Calculated properties

According to DFT (r2SCAN), a Zn atom (bonded to 4 O at 1.91 to 2.11 Å) in In-Ga-Zn oxide (amorphous, 1:3:6 metal atomic ratio) (defect-free, melt-quenched sample 4) (remark: such values missed their lab check; a learned potential made the glass) has a ⁶⁷Zn NMR quadrupolar coupling parameter C_Q of 35.9 MHz and an asymmetry ηQ of the quadrupole coupling tensor of 0.43. According to r2SCAN+rVV10, the reaction Si-O + H2O → Si-OH + H-O of one molecule with one Si-O bond in vitreous Y₂Si₂O₇ (single site chosen for a low-energy product: bond length 1.7 Å, Si under attack bound to 4 O, departing O bound to 2 Si and 1 Y with angles of 128° and 139° to that bond) (remark: this method missed its lab check on reaction energies; a learned potential made the glass; other bonds change too; the search is unsure in glasses with a metal) has a ΔrG at 25 °C and gas partial pressures of 1 bar each of -0.49 eV, a ΔrG at 400 °C and gas partial pressures of 1 bar each of 0.18 eV and a ΔrG at 900 °C and gas partial pressures of 1 bar each of 1.04 eV.